| Compound | Space group | System | Method | Remark | Result |
|---|---|---|---|---|---|
| diamond cubic Si | Fd-3m | Pt on Si's site next to interstitial H, charge 0, spin 1/2, about Cs symmetry, nucleus: Si with 4 Si at 2.35 to 2.36 Å, 5.94 Å from the atom with the most spin, mean of 2 alike | HSE06 | - | Voronoi spin population of the atom 0.032 electrons; site-projected net spin of s character (PAW sphere) 0.003 electrons; site-projected net spin of p character (PAW sphere) 0.013 electrons; d-orbital spin population in the atom's PAW sphere 0.001 electrons |
| the reaction Rh(PF3)2* + AlH3Cl* → RhH(PF3)2* + AlH2Cl* on Al/Rh-terminated RhAl(110) | - | - | rev-vdW-DF2 | this method missed its lab check; only an estimate, as no saddle converged | activation energy relative to the separately adsorbed reactants 1.80 eV |
| nitrogen adatom on NH-precovered molybdenum (110) (7.1 × 10¹⁴ NH per cm²) | - | A = 1.12 nm² | rev-vdW-DF2 | the layer has a lower arrangement that the search missed; the search may have missed a lower arrangement of the layer | net charge of the adsorbed species by Bader analysis -1.36 e; adsorption-induced work function change -0.04 eV; harmonic ν_max of the adsorbate 662 1/cm |
| CH3 on an isolated monolayer of MoS2 | - | non-dissociative adsorption, θ = 0.72 nm⁻² | r2SCAN+rVV10 | not checked against measurements; the gap nearly closes, so it's sensitive to the cell and method | binding energy to the surface (negative if bound) -0.23 eV |
| amorphous InGaZnO4 | - | In atom (bonded to 6 O; 3.61 Å from the defect) at interstitial H (charge +1; as a hydroxyl; nearest metals Ga at 2.6 Å, In at 2.6 Å, Zn at 2.6 Å, Zn at 2.9 Å and Ga at 3.2 Å) | r2SCAN | not checked against measurements; a learned potential made the glass; includes a lasting rearrangement of the glass; without the cell's charged background, about 0.2 eV higher per unit of positive charge; with the core hole its sign may differ | In 1s XPS binding energy shift (initial-state approximation) referenced to the mean of all In sites in the defect-free film -0.53 eV; initial-state ΔBE(In 1s) vs. the same atom without the defect -0.49 eV |
| sapphire (Al2O3) | - | Fe atom occupying an Al lattice site, charge -2, spin 3/2, about C3 symmetry, nucleus: Al with 6 O at 1.83 to 1.99 Å, 3.38 Å from the atom with the most spin, mean of 3 alike | HSE06 | - | ²⁷Al quadrupolar coupling constant -7.23 MHz; quadrupole asymmetry parameter 0.17; Voronoi spin population of the atom 0.001 electrons |
| clean (100) surface of TiN | - | isopropoxodimethylaluminium adsorbed, supercell area of 1.16 nm² | r2SCAN+rVV10 | not checked against measurements | non-dissociative adsorption energy (negative if bound) -2.89 eV |
| bare (-111) surface of monoclinic HfO2 | - | Hf atom (bonded to 4 N, and to 2 O of the surface) of intact adsorbed Hf(NEtMe)4, adsorbate coverage of 0.76 per nm² | r2SCAN ΔSCF on r2SCAN+rVV10 geometries | its lab check passed, but had no case like this; its calibration, in a metal, may not carry over; less sure for a transition metal in a compound | Hf 4f7/2 BE (vs. E_vac of the adsorbate-free surface, one-point calibration to experiment) 20.66 eV |
| bare Cu(111) | - | full inhibitor layer of 3-hexyne (bound by hexyne → C6H9* + ½ H2), 1.48 nm² cell, 2.7 molecules per nm² | r2SCAN+rVV10 | - | widest opening diameter with the most weakly bound molecule removed 3.4 Å; θ_vdW 0.88; diameter of the largest opening between the molecules 2.2 Å; mean z_top of the molecules above the surface 4.5 Å |
| clean (110) facet of W | - | inhibitor layer of aniline (bound by aniline → C6H6N* + ½ H2), supercell area of 1.48 nm² | optB88-vdW//r2SCAN+rVV10 | r2SCAN+rVV10 missed its lab check on layers' densities and losses; the full layer's count is a toss-up | reaction energy per added molecule from 1.3 to 2 per nm² -2.03 eV; reaction energy per added molecule from 2 to 2.7 per nm² -1.05 eV |
| germanium dangling bond with two Ge neighbors and one O neighbor, near the interface between Ge(001) and GeO2 | - | 0.9 Å into the Ge from interface 1, total charge 0, reaction: Ge-H + HF → Ge-F + H2 | RPBE + transition-state theory with a kT/h prefactor | one path at one site in one model; not checked against measurements | log10(k_forward [s⁻¹]), ZPE included, at 125 °C -3.1; log10(k_forward [s⁻¹]), ZPE included, at 400 °C 3.7; log10 of the reverse-reaction rate per second with zero-point vibrational energy correction, 125 °C -5.5; log10 of the reverse-reaction rate per second with zero-point vibrational energy correction, 400 °C 2.2 |
| HfF3 + SiH3F abstraction channel of the gas-phase HfF4 + SiH3 reaction | - | - | transition-state theory with Eckart tunneling on ωB97M-V//ωB97X-D3(BJ) | not checked against measurements; strong spin-orbit coupling is left out | log₁₀ of the rate coefficient in cm³ molecule⁻¹ s⁻¹ at 100 °C in the high-pressure limit -18.6; log₁₀ of the rate coefficient in cm³ molecule⁻¹ s⁻¹ at 200 °C in the high-pressure limit -17.3; log₁₀ of the rate coefficient in cm³ molecule⁻¹ s⁻¹ at 300 °C in the high-pressure limit -16.5; log₁₀ of the rate coefficient in cm³ molecule⁻¹ s⁻¹ at 400 °C in the high-pressure limit -15.9 |
| gaseous Ir(CO)(CNMe) | - | name: carbonyl(methyl isocyanide)iridium | ωB97X-D3(BJ) | - | smallest iridium–carbon internuclear separation (central atom to ligand) 1.884 Å; max. central atom-ligand distance d(Ir-C) 1.988 Å; C–Ir–C valence angle 180 deg |
| (0001) face of beta-Si3N4 carrying 6.0 NH2 sites and 6.0 NH sites per nm² | - | band of the twist of NH2 bonded to Mo and Si (mixed with the wag of NH2 bonded to Mo and Si; one mode per cell) at the reacting site after the step Mo(CO)6 → Mo(CO)5* + CO, simulation cell of 1.5 nm² | rev-vdW-DF2 | such values missed their lab check in r2SCAN+rVV10; the product may have lower forms | wave number (harmonic) 1071 1/cm |
| 4H-SiC | P63mc | Er on C's site, on the 2a site with 4 Si neighbours at a mean 1.89 Å | DD-RSH-CAM | - | d_NN(Er–Si) at q = +2 2.36 Å; displacement of Er from the lattice site in charge state +2 0.98 Å; d_NN(Er–Si) at q = +1 2.34 Å; displacement of Er from the lattice site in charge state +1 0.95 Å; d_NN(Er–C) at q = -1 2.41 Å; displacement of Er from the lattice site in charge state -1 0.94 Å |
| an O vacancy in amorphous In-Ga-Zn oxide (In:Ga:Zn = 1:1:4) | - | 156-atom sample no. 6 | DD-PBE0 | a learned potential made the glass; not checked against measurements | depth of the thermodynamic transition level ε(+2/0) below the CBM, using the most stable site for each charge 0.05 eV |